vdW-DF3-opt1 run on YPd₄Ag intermetallic [F4̄3m] finished: density of states within about 0.2 eV of the Fermi level = 0.782 states/eV per atom